Simulation summary

Ho2Sn2O7 in Fd-3m by r2SCAN+rVV10 -> electrons' distance to the next band at their edge 1.82 eV, holes' least distance to the next band, among the states near their edge 0.00 eV, hole mass in the lightest direction 1.82 mₑ, hole mass in the heaviest direction 1.82 mₑ, distance from the holes' edge to the other spin's 0.00 eV, holes' distance to the next band at their edge 0.00 eV
Mg13Zn4O17 in I4/m by HSE -> magnetic moment 0.00 μB/atom
Cs3Sc4Se8 in R-3m by r2SCAN+rVV10 -> shear modulus 20 GPa, Young's modulus 52 GPa
CoZn3Ga in R-3m by r²SCAN -> density 6.64 g/cm³, energy above competing phases 57 meV/atom, cohesive energy 2.45 eV/atom
BeGeAsP in Cc by r²SCAN -> shear modulus 64 GPa, Young's modulus 154 GPa
orthorhombic dysprosium aluminate, Hf(Al) by the study of a defect in HSE06 (with r2SCAN's lattice and size correction) (remark: 4f levels left out) -> defect's donor level by HSE06, below the conduction-band bottom 1.35 eV, defect's acceptor level by HSE06, above the valence-band top 6.33 eV, defect's deepest level by HSE06, from the nearer band edge 1.35 eV
PtCu2Si3 in P63/mmc by r²SCAN -> formation energy 0.08 eV/atom
MgNi2Ge in Pnma by r²SCAN -> formation energy -0.27 eV/atom
La3RuPt2In3(11-21) surface in P-62m by r²SCAN (remark: on the RuIn side of (11−21), nearest to Ru) -> energy of CH4's fragments side by side in r2SCAN 0.26 eV
KBa2IrO6 in P21/c by HSE -> calculated band gap 1.20 eV
AlRhO2 in R-3m by r²SCAN -> density 6.69 g/cm³, energy above competing phases 93 meV/atom, cohesive energy 5.84 eV/atom, states at Fermi level 0.48 per eV per atom
CuTiRuO6 in Pna21 by r²SCAN -> bulk modulus 189 GPa
Cd4OTe3 in I-42m by r²SCAN -> electronic permittivity by r2SCAN 8.73
Re8OsSiAs20 in C2/m, (100) surface by r²SCAN -> adsorption energy of whole H2 in r2SCAN -0.37 eV
BaHfN2 in P4/nmm by r²SCAN -> formation energy -1.58 eV/atom
Cs4Sn4Ge5 in I4mm by r2SCAN+rVV10 -> calculated least direct gap 1.75 eV
Cs2K4SeS2 in P-3m1, (0001) surface by HSE06, as a correction to r2SCAN -> ionisation energy by HSE06 at the most stable face 2.95 eV, electron affinity by HSE06 -0.04 eV
Nd6Y6B5I49 in C2 by HSE (remark: 4f levels left out) -> calculated least direct gap 3.44 eV
pseudowollastonite (CaSiO3) in C2/c, interstitial Cl by r2SCAN, against HSE06's band edges -> defect's donor level, below the conduction-band bottom 5.14 eV, defect's deepest level, from the nearer band edge 1.75 eV, defect's acceptor level, above the valence-band top 1.75 eV
YAl4N5 in P63mc by HSE -> calculated band gap 3.77 eV
Pb2La2O7 in Fd-3m by r2SCAN+rVV10 -> calculated band gap 1.45 eV
CaMgAsI in P-3m1 by HSE -> calculated least direct gap 3.23 eV
La2Pd5Si2 in P4/mmm by r²SCAN -> density 8.64 g/cm³, energy above competing phases 24 meV/atom, cohesive energy 5.10 eV/atom, states at Fermi level 0.45 per eV per atom
Bi2TeO6 in P212121 by HSEsol -> calculated band gap 3.88 eV